Calculations on HfN4Ti5V2 (Pm, #6) with PET-MAD-S 1.6 (machine-learned potential) yield a bulk elastic modulus of 190 GPa. With r2SCAN, we obtain for Ba4Mg4SiGe3 (Pm) a bulk elastic modulus of 33 GPa. With SevenNet-l3i5 (machine-learned potential), we obtain for AgRh5Se8 (F-43m, #216) a bulk elastic modulus of 99 GPa. With PET-OMAD-S (machine-learned potential), we obtain for HgTe5Zn4 (R3m, #160) a bulk elastic modulus of 46 GPa. With PET-OMAD-S+D3(BJ) (machine-learned potential), we obtain for AsIn5NP3 (Cm, #8) a bulk elastic modulus of 75 GPa. Calculations on GaInSTe (R3m, #160) with PET-MAD-S 1.6+D3(BJ) (machine-learned potential) yield a bulk elastic modulus of 30 GPa. Calculations on InO2Ti (C2/m, #12) with MACE-MPA-0 (machine-learned potential) yield a bulk elastic modulus of 105 GPa. With rVV10, we obtain for Mo3S10Ti2 (Cm, #8) a bulk elastic modulus of 54 GPa. With PET-OMAD-S (machine-learned potential), we obtain for Br2LiRb (Immm, #71) a bulk elastic modulus of 17 GPa. With PET-OMat-S (machine-learned potential), we obtain for FeMn4Ni15 (P4/mmm, #123) a bulk elastic modulus of 175 GPa. With MACE-MPA-0 (machine-learned potential), we obtain for Ba6SnGeO2 (Fm-3m) a bulk elastic modulus of 42 GPa. With MACE-MPA-0 (machine-learned potential), we obtain for Co4Si4Zr3 (Immm, #71) a bulk elastic modulus of 191 GPa. Calculations on MoW6 (Fmmm, #69) with PET-OMat-S (machine-learned potential) yield a bulk elastic modulus of 287 GPa. Calculations on Ti3Ru2 (P4/mmm) with PBEsol yield a bulk elastic modulus of 196 GPa. With PBEsol, we obtain for Ag3Al5 (Cm) a bulk elastic modulus of 99 GPa. With PET-OMAD-S (machine-learned potential), we obtain for In2NZr6 (Fm-3m, #225) a bulk elastic modulus of 114 GPa.